MgO (magnesium monoxide), Na_Mg-N_O, charge +4, Cs symmetry by RPBE at r2SCAN's lattice => mean distance from N to 3 O neighbours (for the defect's N) 1.457 Å, mean distance from Na to 3 O neighbours (for the defect's Na) 2.095 Å